Computed values

WTi26Zr27C54 (P-1, #2) | r2SCAN meta-GGA | calculated band gap 0.0 eV
Ta8TiZn7O28 (P1, #1) | r2SCAN meta-GGA (remark: the magnetic order is undecided) | net magnetic moment 0.0 μB/atom